Computed values

Formula; Symmetry; Case; Method; Remark; Result
Cu2O; Pn-3m; Zn on Cu's site next to a vacancy of O, charge -1; r2SCAN meta-GGA; -; "⟨q_Bader⟩ over 2 Cu atoms at 3.3 Å from the defect centre 0.56 e; atoms-in-molecules (AIM) charge of one oxygen atom 3.5 Å from the defect's center -1.10 e; atoms-in-molecules (AIM) charge of one oxygen atom 3.6 Å from the defect's center -1.11 e; atoms-in-molecules (AIM) charge of one oxygen atom 3.7 Å from the defect's center -1.11 e; atoms-in-molecules (AIM) charge of one copper atom 3.8 Å from the defect's center 0.53 e; ⟨q_Bader⟩ over 2 Cu atoms at 3.9 Å from the defect centre 0.53 e"
clean Cu(111) surface; -; "surface Cu atom (bonded to H and 9 Cu, and to O of the adsorbate; 0.2 Å above the adsorbate-free surface's top heavy atom) beside the adsorbed product of the step OH* → O* + H* (earlier: OH is adsorbed alone), coverage 1.14 × 10¹⁴ cm⁻²"; r²SCAN on r²SCAN+rVV10 geometries; the product may have lower forms; "Q_Bader of Cu (ground state) 0.35 e; Bader atomic charge q(Cu) in the core-hole final state, hole charge counted 0.83 e"